Simulation summary

When W incorporated on the Sb sublattice in monoclinic Sr2ScSbO6 (in the growth regime where the defect forms most readily) is calculated with r2SCAN with HSE06 band edges (remark: further charges may be stable), the E_form at the VBM (q = +1) is -3.67 eV, the E_form at the VBM (q = 0) is 0.46 eV and the E_form at the VBM (q = -1) is 5.04 eV.
When AlOCl in Pmmn is calculated with r2SCAN+rVV10, the lattice vibrational entropy at 50 K is 2.4 J/(mol K).
When V2RuGa in Immm is calculated with DFT (r2SCAN) (remark: The state that began with all its spins parallel has lost its moments, and lies 5.6 meV per spin above this order in r2SCAN, which is far less than parallel spins do in the model. So its spins don't follow the model, and none of these values can be relied on), the Curie–Weiss θ is -364 K.
We ran r2SCAN+SOC on Mg2CrO4 in C2/c and found that its magnetocrystalline anisotropy constant is 0.20 MJ/m³.